Crystal; Case; Functional; Remark; Bader charge of Ru (ground state) [e]; Bader charge of Ru (with the core hole, counting its charge) [e]
clean Ru(0001); "surface Ru atom (bonded to 9 Ru, and to Cl of the adsorbate; level with the adsorbate-free surface's top heavy atom) beside intact adsorbed HCl, adsorbed at an areal density of 0.99/nm²"; r2SCAN on r2SCAN+rVV10 geometries; at best metastable, as a reacted form is lower; 0.03; -0.24